First-principles data

According to transition-state theory on rev-vdW-DF2//r2SCAN+rVV10, the reaction OH* + H2S → SH* + H2O (surface group's replacement) on hydroxyl-terminated β-Ga<sub>2</sub>O<sub>3</sub>(010), 5.8 terminal OH and 5.8 bridging OH per nm² (1.37 nm² cell) (remark: not checked against measurements; the barrier may be largely the molecule's release from another site; the products lie above the transition state) has a log10 k (s⁻¹) for barrier crossing from the adsorbed state, 300 °C of 10.1 and a log10 k (s⁻¹) for barrier crossing from the adsorbed state, 400 °C of 10.5.